formula & space group & system & functional & remark & formation energy [eV] \\
\hline
HfTaNb & P3m1 & neutral Hf-on-Nb antisite, 27-atom cell, from the pure elements & hybrid DFT (HSE06) & doubtful: it includes the strain energy of another functional's geometry & 0.23 \\
MgAg$_5$Zn & P4/mmm & neutral missing Ag atom (12-fold site), 28-atom cell, chemical potentials of the pure elements & DFT (r2SCAN) & - & 0.81 \\
In$_3$Al$_3$P$_2$As$_4$ & C222 & neutral As on the Al site (next to 4 As), 24-atom cell, chemical potentials of the pure elements & TM & doubtful: it includes the strain energy of another functional's geometry & 2.37 \\
Pu4SeS3 & Pm-3m & neutral Pu vacancy (next to 6 S), 32-atom cell, from the pure elements & DFT (PBEsol) & doubtful & 2.81 \\
SrCuGa$_6$ & P4/mmm & neutral missing Ga atom (next to 2 Cu and 3 Ga), 32-atom cell, chemical potentials of the pure elements & SevenNet-l3i5 (machine-learned potential) & - & 0.74 \\
SrRuO3 & R-3c & neutral O vacancy, 30-atom cell, from the pure elements & MACE-MPA-0 (machine-learned potential) & - & 3.47 \\
RbGaHf$_2$O$_6$ & P4/mmm & neutral Ga on the Hf site, 30-atom cell, chemical potentials of the pure elements & MACE-MPA-0 (machine-learned potential) & - & 6.73 \\
V$_6$WO$_{12}$ & R-3 & neutral missing O atom (4-fold site), 38-atom cell, chemical potentials of the pure elements & DFT (r2SCAN) & - & 5.12 \\